Calculated properties

formula & case & theory & remark & ground-state Bader charge of Hf [e] & Bader charge of Hf with the core hole (hole charge included) [e] \\
\hline
OH-terminated m-HfO2(-111) (terminal OH: 2.3 nm⁻², bridging OH: 2.3 nm⁻²) & surface Hf atom (bonded to 6 O, and to F of the adsorbate; 1.9 Å below the adsorbate-free surface's top heavy atom) beside intact adsorbed hexafluorobutadiene, θ = 0.76 nm⁻² & r²SCAN on r²SCAN+rVV10 geometries & a bond of the surface opens & 2.65 & 2.79 \\